Within SevenNet-0+D3(BJ) (machine-learned potential), Sn3CO8 (C2) is found to have a Hill shear modulus of 33.77 GPa and a VRH Young's modulus of 91.66 GPa.